Calculated properties

According to r2SCAN, Ti3Al2Sn in Cmmm has a B_0 of 114 GPa.
According to r2SCAN, SbP2O7 in P21/c has a B_0 of 49 GPa.
At the r²SCAN+rVV10 level, C7H10Al3FNO12P3 in P-1 shows a B_0 of 52 GPa.
According to r²SCAN+rVV10, BaCdS2 in Pnma has a B_0 of 47 GPa.